DFT results

Compound & Space group & Case & Method & Remark & Emission width at 300 K (hole capture at charge 0) [eV] \\
\hline
InAl3P4 & P-43m & Pb on In's site, an ordered alloy & DD-RSH-CAM & a lower state may be missing; this method missed its lab check on levels & 0.28 \\